{"formula": "P21/m TiS3(10-1) on Fd-3m Si(110), fit 4", "xc": "r²SCAN+rVV10 with HSE06 band edges", "valence band offset ΔE_v (positive if lower in Si) [eV]": 0.275, "conduction band offset ΔE_c (positive if lower in Si) [eV]": 0.246}
{"formula": "V2B3 (010) [Cmcm]/HfO2 (100) [P42/nmc] junction", "xc": "r²SCAN+rVV10", "shortest nearest-neighbour distance across the interface [angstrom]": 1.87, "potential step due to the interface dipole [eV]": 0.853}
{"formula": "ZnFe2O4 (100) [Fd-3m]/Si (100) [Fd-3m] junction", "xc": "r²SCAN+rVV10 with HSE06 band edges", "valence band offset ΔE_v (positive if lower in Si) [eV]": -1.67, "conduction band offset ΔE_c (positive if lower in Si) [eV]": 0.105}
{"formula": "AlP (100) [F-43m]/Cu2ZnSnS4 (100) [I-4] junction", "xc": "r²SCAN+rVV10 with HSE06 band edges", "valence band offset ΔE_v (positive if lower in Cu2ZnSnS4) [eV]": -0.672, "conduction band offset ΔE_c (positive if lower in Cu2ZnSnS4) [eV]": 0.264}
{"formula": "TiSe2 (0001) [P-3m1]/MgO (100) [Fm-3m] junction", "xc": "r²SCAN+rVV10", "remark": "this method failed a lab check: work of separation", "W_sep [J/m²]": 0.417}
{"formula": "Fm-3m Al(111) on I41/amd BaCu2O2(100)", "xc": "r²SCAN+rVV10", "remark": "this method failed a lab check: work of separation", "W_sep [J/m²]": 1.56}
{"formula": "I4/mmm BaO2(001) on P63mc GaN(10-10), fit 2", "xc": "r²SCAN+rVV10 with HSE06 band edges", "valence band offset ΔE_v (positive if lower in GaN) [eV]": -0.332, "conduction band offset ΔE_c (positive if lower in GaN) [eV]": 0.326}
{"formula": "Ni2Si (100) [Pnma]/Sb2Se3 (101) [Pnma] junction", "xc": "r²SCAN+rVV10", "remark": "this method failed a lab check: work of separation", "W_sep [J/m²]": 1.77}